DFT results

Sc5HfC4 in C2/m, monoclinic / DFT-r2SCAN / number of interstitial electrons per formula unit 0.47
Tl2HfI2Cl4 in C2/m, monoclinic / r²SCAN + spin-orbit coupling / spin splitting ΔEVB 0.00 meV / k-linear spin-splitting coefficient of the valence band 0.00 eV Å / spin-orbit-induced spin splitting in the conduction band 0.00 meV / coefficient α of the linear-in-k spin splitting in the conduction band 0.00 eV Å
BaLaGe in P4/nmm, tetragonal / DFT-r2SCAN / La NQCC (absolute value) 56.2 MHz / La NQR frequency ν_NQR (highest line) 12.0 MHz / germanium electric field gradient (Vzz) 1.43 ×10²¹ V/m² / Ge-site field-gradient asymmetry parameter 0.12 / Ge NQCC (absolute value) 6.80 MHz / Ge NQR frequency ν_NQR (highest line) 1.13 MHz
CsGeSb in P3m1, trigonal / r²SCAN+rVV10 shifted to the HSE06 gap / real part of the refractive index at 589 nm with the electric field perpendicular to c 4.00 / refractive index nc at 589 nm 3.12
Pd8GeBi2 in Immm, orthorhombic / DFT-r2SCAN / Bi NQCC (absolute value) 229 MHz / Bi NQR frequency ν_NQR (highest line) 37.8 MHz
SmZn12 in I4/mmm, tetragonal / DFT-r2SCAN / average Bader charge of Sm 1.43 e / average Bader charge of Zn -0.12 e
YbGeBr4 in P2/m / r²SCAN+rVV10 / hole effective mass along the b axis 11 m₀
Mg8Zn2Ga3 in Cmmm, orthorhombic / DFT-r2SCAN / plasma frequency ωp 4.89 eV / vF,rms 7.10 ×10⁵ m/s / figure of merit ρ0λ 15.6 ×10⁻¹⁶ Ω m² / min. plasma freq. 4.36 eV / ħω_p (max) 5.35 eV / best-axis ρλ 13.1 ×10⁻¹⁶ Ω m²